## a-In2O3, O atom (neighbours In at 2.09 Å (which has 6 O), In at 2.12 Å (6 O), In at 2.16 Å (6 O), In at 2.26 Å (6 O)), defect-free, quenched sample 6, 1 eV broadening, energy scale calibrated to ZnO's measured peak
LAK with a full core hole on r2SCAN geometries results
remark: not checked against measurements; a learned potential made the glass
peak cross-section of the O K-edge absorption (1st of 2 peaks): 0.98 Mb
peak cross-section of the O K-edge absorption (2nd of 2 peaks): 0.84 Mb